Calculated properties

r²SCAN gives Ge substituting for Al (next to 3 Ni and 3 Pd) in Zr2PdNi3Al2 in P3m1 (1 in 8) a N(E) within ~0.4 eV of EF of 0.549 states/eV per atom. r²SCAN predicts that HfMnMgSe4 in Imma, #74 (remark: doubtful: the average over energy may be far from the value at the Fermi level itself, and can even change the other way) has a N(E) within ~0.4 eV of EF of 0.081 states/eV per atom. r²SCAN+SOC predicts that tetragonal YSi2 has a N(E) within ~0.4 eV of EF of 0.422 states/eV per atom. vdW-DF3-opt2 gives a P_C center in CoLa2MgC in P4/mmm, #123 (1 of 6 replaced) a N(E) within ~0.4 eV of EF of 0.732 states/eV per atom. GGA-PBEsol gives GaRhYCa in Amm2, #38 a N(E) within ~0.4 eV of EF of 0.682 states/eV per atom. HSE gives a neutral V_Si center (site 8 of 10) in GeSi13C2 in Cm, #8 (supercell size: 32 atoms) a N(E) within ~0.4 eV of EF of 0.102 states/eV per atom. HSE gives a Zn_Cu center (site 3 of 9) in Sn4Cu9AgPd2 in Pm, #6 (1 of 18 replaced) a N(E) within ~0.4 eV of EF of 0.231 states/eV per atom. GGA-PBEsol gives Zr8C3N4 in C2/m, #12 a N(E) within ~0.4 eV of EF of 0.259 states/eV per atom.